Simulation summary

PET-OMat-S (machine-learned potential) predicts that Ca3NiCu (space group P2_1/m, #11) has a Hill shear modulus of 15.44 GPa, a Young's modulus E in the Hill approximation of 40.20 GPa, a Γ-point frequency of the computational cell's topmost phonon branch of 214.2 1/cm, a Poisson's ratio (Voigt–Reuss–Hill average) of 0.302, a longitudinal wave velocity of the polycrystalline aggregate of 4.139 km s⁻¹ and a transverse sound velocity v_t of the polycrystalline aggregate of 2.205 km s⁻¹.
EAM (force field) predicts that Pd5Ag2 (space group C2/c, #15) has a Hill shear modulus of 42.17 GPa, a Young's modulus E in the Hill approximation of 116.5 GPa, a Poisson's ratio (Voigt–Reuss–Hill average) of 0.382, a longitudinal wave velocity of the polycrystalline aggregate of 4.368 km s⁻¹, a transverse sound velocity v_t of the polycrystalline aggregate of 1.910 km s⁻¹ and an elastic Debye temperature θ_D of 258.4 K.
PET-OMat-S (machine-learned potential) gives Ag4CuNi4 (space group C2/m, #12) a Hill shear modulus of 35.12 GPa, a Young's modulus E in the Hill approximation of 96.24 GPa, a Γ-point frequency of the computational cell's topmost phonon branch of 263.6 1/cm, a mixing enthalpy with respect to C2/m Ag4Cu5 and C2/m Ag4Ni5 of 13.03 meV atom⁻¹, a Poisson's ratio (Voigt–Reuss–Hill average) of 0.370 and a longitudinal wave velocity of the polycrystalline aggregate of 4.200 km s⁻¹.
SevenNet-0 (machine-learned potential) gives Nb2RhCo2 (space group P4/mbm, #127) a Hill shear modulus of 31.23 GPa, a Young's modulus E in the Hill approximation of 89.33 GPa, a C11 of 248.3 GPa, a C12 of 188.6 GPa, a C13 of 205.4 GPa and a C33 of 225.6 GPa.